Calculated properties

At the DSH level, a neutral Tl vacancy defect in cesium thallium chloride (Cs2TlCl5) (space group I4mm) (supercell size: 32 atoms) (remark: doubtful) shows a calculated widest gap in the density of states around E_F of 3.149 eV.

According to PET-OMat-S (machine-learned potential), In-site Cd (site 2 of 2) in Zr3In intermetallic (space group P63/mmc) (on 1 of 8 sublattice sites) has a substitution energy E_sub of 0.65 eV.

At the rev-vdW-DF2 level, Hf-site Zr (14-fold site) in Hf5Fe2Au intermetallic (space group I4/mcm) (on 1 of 20 sublattice sites) shows an electronic DOS in a window of about ±0.4 eV centered on the Fermi energy of 0.884 states/eV per atom.

At the GGA-PBEsol level, Ca4Pd2Au (space group R-3m) shows an atomic volume of 24.5 Å³/atom.

At the HSEsol level, a (100) slab of MnAu2Ag intermetallic (space group I-4m2) (film 8.0 angstroms in thickness) (remark: doubtful: it includes the strain energy of another functional's geometry) shows a surface energy of 1.30 J m-2.

At the SevenNet-l3i5 (machine-learned potential) level, zirconium tantalum silicide (Zr2TaSi2) (space group P4/mbm) shows an elastic stiffness constant C44 of 78.11 GPa, a Hill-averaged Poisson ratio of 0.297, a speed of sound (longitudinal, polycrystalline) of 5.607 km/s, a v_t (polycrystal) of 3.012 km/s and a Debye temperature derived from elastic moduli of 384.0 K.

According to r2SCAN meta-GGA, Mn-site Cu in B2 MnPd (on 1 of 16 sublattice sites) has a unit cell dimension a of 3.099 Å, an avg. dopant–NN distance (8 neighbors) of 2.653 Å and a relative change in mean atomic volume of -0.845 %.

At the TM level, a neutral Ti vacancy (site 4 of 4) in Ti4WAl2C3 (space group R3m) (40-atom cell, from the pure elements) (remark: doubtful: it includes the strain energy of another functional's geometry) shows an E_form of 5.60 eV.

At the vdW-DF-C09 level, the scheelite strontium tungstate(101) surface (film 4.9 angstroms in thickness) shows a calculated bandgap of 5.14 eV.

According to r2SCAN meta-GGA, K2MoCl4Br2 (space group C2/m) has a largest atomic spin magnetic moment of 1.504 μ_B.

At the HSE06 hybrid DFT level, Pb6STe4Se (space group Cm) shows a unit cell dimension a of 23.38 Å, a lattice constant b of 4.499 Å, a β (conventional cell) of 109.4 deg, a mean interatomic distance between tellurium and its 6 nearest neighbouring atoms of 3.241 Å and a mean interatomic distance between selenium and its 6 nearest neighbouring atoms of 3.121 Å.

At the r2SCAN meta-GGA level, a (010) slab of Cr5Al intermetallic (space group Cmmm) (film 12.1 angstroms in thickness) (remark: doubtful) shows an electronic DOS in a window of about ±0.2 eV centered on the Fermi energy of 0.534 states/eV per atom, a spin polarisation in the vicinity of the Fermi level of 13.58 % and a largest atomic spin magnetic moment of 3.505 μ_B.

At the PET-OMat-S+D3(BJ) (machine-learned potential) level, InGaSSe2 (space group R3m) shows an elastic stiffness constant C44 of 10.15 GPa and a Hill-averaged Poisson ratio of 0.271.

According to HSE06 hybrid DFT, a neutral Ga vacancy defect (site 2 of 2) in indium gallium arsenide (In5Ga2As7) (space group R3m) (supercell size: 42 atoms) (remark: doubtful: the moment doesn't fit the electron count, so bands are partly filled on this k-mesh) has a calculated E_LUMO − E_HOMO of 0.000 eV, a total magnetic moment per cell of 1.5 μ_B and a largest atomic spin magnetic moment of 0.231 μ_B.

At the vdW-DF level, a (11-20) slab of Co4NiCu intermetallic (space group P3m1) (film 7.4 angstroms in thickness) shows an electron work function of 4.04 eV.

At the r2SCAN meta-GGA level, a (100) slab of TiFe2Co5 intermetallic (space group I4/mmm) (film 5.8 angstroms in thickness) (remark: doubtful) shows an electron work function of 4.64 eV.